Simulation summary

r2SCAN meta-GGA predicts that a vacant arsenic site near the boundary between the Al2O3 overlayer and gallium-terminated GaAs(001) (1.7 Å inside GaAs from interface 1, the cation-terminated top GaAs (001) surface capped by Al2O3) (remark: one site in one model; one charge is only metastable; the defect moves or rebonds away from this site; includes a wider rearrangement of the stack; a lower state of another sort isn't counted; the same calculation in HSE06 missed its lab check) has an E_t − E_v (+2/+1), GaAs of -0.22 eV.

HISS gives a near-interface H interstitial at coherently strained In0.5Ga0.5P on GaAs(001) (d = 0.4 Å from interface 1 into GaAs, 1 P bond(s) for q = +1, 1 Ga bond(s) for q = -1) (remark: one site in one model; a metastable level in HSE06; its depth differs with its charge; the same calculation in HSE06 missed its lab check) an E_t − E_v (0/-1), GaAs of 0.67 eV.

HSE06 hybrid DFT gives an O vacancy near the interface of HfO2 on Ga-terminated GaAs(001) (1.1 Å into the amorphous HfO2 from interface 2, the lower cation-terminated (001) face of GaAs against HfO2, at a site bonded to 1 Ga + 2 Hf) (remark: one site in one model; a metastable level; this method missed its lab check) an E_t − E_v (+1/0), GaAs of 0.25 eV, an E_C − E_t (+1/0, GaAs) of 1.00 eV, a thermodynamic transition level ε(+1/0) relative to the valence band maximum of amorphous HfO2 of 2.44 eV and a trap depth below the conduction band of amorphous HfO2, +1/0 transition of 3.11 eV.